First-principles data

With r²SCAN+rVV10, we obtain for a (011)-oriented HfOZr2 surface (Pnna) a surface energy per unit area of 2.2 J m⁻².

Calculations on Ge4Y5 (Cmce) with r²SCAN yield a K_0 of 75 GPa.

Calculations on a (110)-oriented MoTaTi4 surface (C2/m) with r²SCAN yield a surface energy per unit area of 2.1 J m⁻².

With HSE, we obtain for Bi2Sn3O9 (P63/m) a calculated lowest direct bandgap of 3.98 eV, a calculated band gap with SOC of 3.95 eV, a crystallographic density D_x of 5.89 g cm⁻³ and a formation energy ΔE_cp relative to the most competing phases of 225 meV atom⁻¹.